Ba7Zr(BO3)6 [R-3] was studied in DFT-r2SCAN, where its rms displacement along one axis at 298 K (Ba) equals 0.101 Å, its rms displacement along one axis at 298 K (Zr) equals 0.074 Å, its rms displacement along one axis at 298 K (B) equals 0.091 Å and its rms displacement along one axis at 298 K (O) equals 0.111 Å.
trigonal AgPt<sub>2</sub>Se<sub>3</sub> [P-3m1, No. 164] was studied in DFT-r2SCAN, where its rms displacement along one axis at 298 K (Ag) equals 0.129 Å, its rms displacement along one axis at 298 K (Pt) equals 0.097 Å and its rms displacement along one axis at 298 K (Se) equals 0.106 Å.
Within DFT-r2SCAN, tetragonal LaAlGe (lanthanum aluminum germanide) [I4<sub>1</sub>md, No. 109] is found to have a rms displacement along one axis at 298 K (La) of 0.075 Å, a rms displacement along one axis at 298 K (Al) of 0.095 Å and a rms displacement along one axis at 298 K (Ge) of 0.086 Å.
trigonal KCdAu<sub>3</sub>(CN)<sub>6</sub> [P312, No. 149] was studied in DFT-r2SCAN, where its rms displacement along one axis at 298 K (K) equals 0.189 Å, its rms displacement along one axis at 298 K (Cd) equals 0.148 Å, its rms displacement along one axis at 298 K (Au) equals 0.176 Å, its rms displacement along one axis at 298 K (C) equals 0.176 Å and its rms displacement along one axis at 298 K (N) equals 0.189 Å.
In4SnSe8 [R3m] was studied in r2SCAN+rVV10, where its rms displacement along one axis at 298 K (In) equals 0.138 Å, its rms displacement along one axis at 298 K (Sn) equals 0.133 Å and its rms displacement along one axis at 298 K (Se) equals 0.126 Å.
Within r2SCAN+U, monoclinic Mn<sub>2</sub>P<sub>2</sub>O<sub>7</sub> (manganous pyrophosphate) [P2<sub>1</sub>/c, No. 14] is found to have a rms displacement along one axis at 298 K (Mn) of 0.087 Å, a rms displacement along one axis at 298 K (P) of 0.071 Å and a rms displacement along one axis at 298 K (O) of 0.107 Å.
Within DFT-r2SCAN, A15 Nb<sub>3</sub>Bi is found to have a rms displacement along one axis at 298 K (Nb) of 0.064 Å and a rms displacement along one axis at 298 K (Bi) of 0.065 Å.
Within DFT-r2SCAN, orthorhombic Mg<sub>2</sub>GaO<sub>2</sub>(BO<sub>3</sub>) [Pbam, No. 55] is found to have a rms displacement along one axis at 298 K (Mg) of 0.068 Å, a rms displacement along one axis at 298 K (Ga) of 0.061 Å, a rms displacement along one axis at 298 K (B) of 0.063 Å and a rms displacement along one axis at 298 K (O) of 0.067 Å.
Within DFT-r2SCAN, double perovskite lanthanum magnesium titanate is found to have a rms displacement along one axis at 298 K (La) of 0.074 Å, a rms displacement along one axis at 298 K (Mg) of 0.066 Å, a rms displacement along one axis at 298 K (Ti) of 0.062 Å and a rms displacement along one axis at 298 K (O) of 0.082 Å.
Within DFT-r2SCAN, monoclinic Ag<sub>2</sub>Ru<sub>2</sub>O<sub>7</sub> [C2/m, No. 12] is found to have a rms displacement along one axis at 298 K (Ag) of 0.134 Å, a rms displacement along one axis at 298 K (Ru) of 0.117 Å and a rms displacement along one axis at 298 K (O) of 0.157 Å.
Within DFT-r2SCAN, orthorhombic Sr<sub>2</sub>PdF<sub>6</sub> [Cmce, No. 64] is found to have a rms displacement along one axis at 298 K (Sr) of 0.089 Å, a rms displacement along one axis at 298 K (Pd) of 0.086 Å and a rms displacement along one axis at 298 K (F) of 0.117 Å.
BaBiCuSe3 [P21/m] was studied in r2SCAN+rVV10, where its rms displacement along one axis at 298 K (Ba) equals 0.108 Å, its rms displacement along one axis at 298 K (Bi) equals 0.109 Å, its rms displacement along one axis at 298 K (Cu) equals 0.147 Å and its rms displacement along one axis at 298 K (Se) equals 0.106 Å.
Within DFT-r2SCAN, tetragonal Pt<sub>8</sub>In<sub>2</sub>As [P4/mmm, No. 123] is found to have a rms displacement along one axis at 298 K (Pt) of 0.075 Å, a rms displacement along one axis at 298 K (In) of 0.075 Å and a rms displacement along one axis at 298 K (As) of 0.072 Å.
rhombohedral BTe [R-3m, No. 166] was studied in r2SCAN+rVV10, where its rms displacement along one axis at 298 K (B) equals 0.089 Å and its rms displacement along one axis at 298 K (Te) equals 0.081 Å.
Within DFT-r2SCAN, cubic PuB<sub>6</sub> (plutonium hexaboride) [Pm-3m, No. 221] is found to have a rms displacement along one axis at 298 K (Pu) of 0.079 Å and a rms displacement along one axis at 298 K (B) of 0.063 Å.
Within DFT-r2SCAN, orthorhombic Pt<sub>5</sub>Al<sub>3</sub> [Pbam, No. 55] is found to have a rms displacement along one axis at 298 K (Pt) of 0.076 Å and a rms displacement along one axis at 298 K (Al) of 0.080 Å.